## titanium disilicide [Fddd], Br interstitial, Br takes a site of Si and pushes that atom out, under 1 bar of Br2, if no compound forms
r2SCAN+rVV10 on rescaled r2SCAN geometries results
remark: not checked against measurements
common logarithm of the equilibrium Br-to-host atom ratio in solid solution at 100 °C: -56.6
common logarithm of the equilibrium Br-to-host atom ratio in solid solution at 400 °C: -33.5
common logarithm of the equilibrium Br-to-host atom ratio in solid solution at 800 °C: -22.8

## molybdenum [Im3̄m], Br at a vacancy trap site, vacancies in equilibrium, under 1 bar of Br2, if no compound forms
r2SCAN results
remark: not checked against measurements
common logarithm of the equilibrium Br-to-host atom ratio in solid solution at 100 °C: -51.3
common logarithm of the equilibrium Br-to-host atom ratio in solid solution at 400 °C: -30.1
common logarithm of the equilibrium Br-to-host atom ratio in solid solution at 800 °C: -20.2

## nickel monoaluminide [Pm3̄m], Br interstitial, under 1 bar each of HBr and H2, if no compound forms
PBEsol on rescaled r2SCAN geometries results
remark: not checked against measurements; the small cell strains the interstitial, raising its energy
common logarithm of the equilibrium Br-to-host atom ratio in solid solution at 100 °C: -106.7
common logarithm of the equilibrium Br-to-host atom ratio in solid solution at 400 °C: -61.2
common logarithm of the equilibrium Br-to-host atom ratio in solid solution at 800 °C: -40.1

## rhodium [Fm3̄m], Br at a vacancy trap site, vacancies in equilibrium, under 1 bar of Br2, if no compound forms
r2SCAN+rVV10 on rescaled r2SCAN geometries results
remark: not checked against measurements
common logarithm of the equilibrium Br-to-host atom ratio in solid solution at 100 °C: -41.4
common logarithm of the equilibrium Br-to-host atom ratio in solid solution at 400 °C: -24.5
common logarithm of the equilibrium Br-to-host atom ratio in solid solution at 800 °C: -16.6

## iridium [Fm3̄m], Br at a vacancy trap site, vacancies in equilibrium, under 1 bar of Br2, if no compound forms
r2SCAN results
remark: not checked against measurements
common logarithm of the equilibrium Br-to-host atom ratio in solid solution at 100 °C: -69.2
common logarithm of the equilibrium Br-to-host atom ratio in solid solution at 400 °C: -39.8
common logarithm of the equilibrium Br-to-host atom ratio in solid solution at 800 °C: -26.1

## tungsten [Im3̄m], Br at a vacancy trap site, vacancies in equilibrium, under 1 bar of Br2, if no compound forms
r2SCAN results
remark: not checked against measurements
common logarithm of the equilibrium Br-to-host atom ratio in solid solution at 100 °C: -71.1
common logarithm of the equilibrium Br-to-host atom ratio in solid solution at 400 °C: -41.0
common logarithm of the equilibrium Br-to-host atom ratio in solid solution at 800 °C: -27.0